Li3Ba2TaN4 (space group No. 15), (001) face, 4.8-Å-thick slab by DFT-HSE06 -> mean distance to the closest neighbouring atom 2.119 Å, film thickness measured between the outermost atomic centers 3.804 Å, minimum interatomic distance 1.934 Å
RhAl2 (space group No. 189), (10-10) face, 6.1-Å-thick slab by DFT-r2SCAN -> mean distance to the closest neighbouring atom 2.503 Å, film thickness measured between the outermost atomic centers 4.617 Å, minimum interatomic distance 2.438 Å